First-principles data

MgAgCu2 [I-4m2, #119], (100) face, slab thickness = 9.6 Å; EAM (force field); surface energy γ 0.96 J m-2